Simulation summary

Cu3Sn (P63/mmc), Cd substituting for Cu, 1 in 18 by HSE03 -> mean density of states in a window of roughly ±0.4 eV centred on E_F 0.214 states/eV per atom
Mg2In9Sn (P4/mmm), neutral In vacancy (site 2 of 4), 24-atom cell by LDA -> mean density of states in a window of roughly ±0.4 eV centred on E_F 0.453 states/eV per atom
SrCa2Pd2 (P4/mbm), Au substituting for Pd, 1 in 12 by HSEsol -> mean density of states in a window of roughly ±0.4 eV centred on E_F 0.362 states/eV per atom
HfZrBiSb (P-3m1) by LDA+SOC -> mean density of states in a window of roughly ±0.4 eV centred on E_F 0.374 states/eV per atom
Ba5Pt2In (Fmmm), Ge on the In site (Ge_In), on 1 of 4 sublattice sites by r2SCAN-L -> mean density of states in a window of roughly ±0.4 eV centred on E_F 0.726 states/eV per atom
YPd3AuB (P6/mmm) by r2SCAN-L -> mean density of states in a window of roughly ±0.4 eV centred on E_F 0.397 states/eV per atom
IrCoPbO6 (P312), neutral interstitial F atom (F_i), 27-atom host supercell by vdW-DF2 (remark: doubtful: the cells may be in different spin or electronic states, so their differences needn't come from the stated change) -> mean density of states in a window of roughly ±0.4 eV centred on E_F 0.560 states/eV per atom
CaLa2Cu3 (P4/mmm) by LAK -> mean density of states in a window of roughly ±0.4 eV centred on E_F 0.751 states/eV per atom
Zr3TiN4 (Cmmm), neutral Zr vacancy (site 1 of 2), 32-atom cell by r2SCAN+SOC -> mean density of states in a window of roughly ±0.4 eV centred on E_F 0.326 states/eV per atom
MgAu14Al (P4/mmm) by r2SCAN+SOC -> mean density of states in a window of roughly ±0.4 eV centred on E_F 0.314 states/eV per atom
C15 YCo2, Sr on the Y site (Sr_Y), doped with 12.5% strontium by PBEsol -> mean density of states in a window of roughly ±0.4 eV centred on E_F 1.203 states/eV per atom, near-E_F spin polarization -56.68 %, total spin magnetic moment of the cell 15.52 μ_B, largest atomic spin magnetic moment 1.226 μ_B
HfW2RuO8 (Cmm2) by PBEsol -> mean density of states in a window of roughly ±0.4 eV centred on E_F 0.326 states/eV per atom
Ta3Ni2 (I4/mmm), neutral Ta antisite on the Ni site (Ta_Ni), 25-atom host supercell by LDA -> mean density of states in a window of roughly ±0.4 eV centred on E_F 0.866 states/eV per atom
AgInSe2 (R-3m) by N12 -> mean density of states in a window of roughly ±0.4 eV centred on E_F 0.357 states/eV per atom
MnFe2Si (Fm-3m) by LDA -> mean density of states in a window of roughly ±0.4 eV centred on E_F 0.906 states/eV per atom, near-E_F spin polarization 77.51 %, largest atomic spin magnetic moment 2.361 μ_B
Ba2LaYSe4 (P2/m), neutral Y antisite on the Ba site (Y_Ba) (site 2 of 2), 32-atom host supercell by N12 -> mean density of states in a window of roughly ±0.4 eV centred on E_F 0.720 states/eV per atom
Ti4O5 (I4/m), Se substituting for O (5-fold site), 1 in 20 by r²SCAN -> mean density of states in a window of roughly ±0.4 eV centred on E_F 0.458 states/eV per atom
LiUFe4P4 (Cmmm), S on the P site (S_P) (site 1 of 2), doped with 25% sulfur by TM -> mean density of states in a window of roughly ±0.4 eV centred on E_F 0.818 states/eV per atom
Ti7Al6 (R-3m), neutral Ti-site vacancy (V_Ti) (14-fold site), 52-atom host supercell by r²SCAN -> mean density of states in a window of roughly ±0.4 eV centred on E_F 0.795 states/eV per atom
Ti4AgCu3Al4 (Amm2), neutral Ti-site vacancy (V_Ti) (next to 2 Ag, 7 Al, 3 Cu and 4 Ti), 36-atom host supercell by HSE06 -> mean density of states in a window of roughly ±0.4 eV centred on E_F 0.377 states/eV per atom, near-E_F spin polarization 3.23 %, total spin magnetic moment of the cell 15.47 μ_B, largest atomic spin magnetic moment 1.296 μ_B
NaNi2In2 (P-1) by AM05 -> mean density of states in a window of roughly ±0.4 eV centred on E_F 0.617 states/eV per atom
bcc V, substitutional Co (Co_V), doped with 3.12% cobalt by HISS -> mean density of states in a window of roughly ±0.4 eV centred on E_F 1.053 states/eV per atom
Ca8PdAu5 (I-4), neutral H interstitial, 28-atom cell by PBEsol -> mean density of states in a window of roughly ±0.4 eV centred on E_F 0.496 states/eV per atom
YbAl2 (Fd-3m), Si substituting for Al, 1 in 16 by r2SCAN+rVV10 (remark: doubtful) -> mean density of states in a window of roughly ±0.4 eV centred on E_F 3.033 states/eV per atom
V2MoO6 (P42/mnm) by PBEsol -> mean density of states in a window of roughly ±0.4 eV centred on E_F 0.597 states/eV per atom, Hill shear modulus 128.9 GPa, Hill Young's modulus E_H 333.5 GPa, elastic constant C11 373.1 GPa, elastic constant C12 272.0 GPa, elastic constant C13 173.8 GPa
CaPtPdGa2 (I-4m2), neutral Pd vacancy, 25-atom cell by PBEsol -> mean density of states in a window of roughly ±0.4 eV centred on E_F 0.442 states/eV per atom
La6Ir2CoAu (R3), Ru on the Ir site (Ru_Ir) (next to 1 Au and 6 La), on 1 of 6 sublattice sites by r²SCAN -> mean density of states in a window of roughly ±0.4 eV centred on E_F 0.766 states/eV per atom
FrPtF6 (R-3m), Co on the Pt site (Co_Pt), on 1 of 4 sublattice sites by PBEsol -> mean density of states in a window of roughly ±0.4 eV centred on E_F 0.690 states/eV per atom, near-E_F spin polarization -46.64 %, total spin magnetic moment of the cell 4.999 μ_B, largest atomic spin magnetic moment 1.289 μ_B
NaCl-type YbP by PBEsol -> mean density of states in a window of roughly ±0.4 eV centred on E_F 4.873 states/eV per atom
B2 RhIn, Sn on the In site (Sn_In), on 1 of 16 sublattice sites by vdW-DF-cx -> mean density of states in a window of roughly ±0.4 eV centred on E_F 0.546 states/eV per atom
Y2Ni4ZnAs3 (P-4m2), neutral Ni-site vacancy (V_Ni) (site 3 of 3), 30-atom host supercell by HSE06 -> mean density of states in a window of roughly ±0.4 eV centred on E_F 0.375 states/eV per atom
CoGa4Al (I4/mcm), neutral Ga antisite on the Al site (Ga_Al), 24-atom host supercell by r2SCAN-L -> mean density of states in a window of roughly ±0.4 eV centred on E_F 0.382 states/eV per atom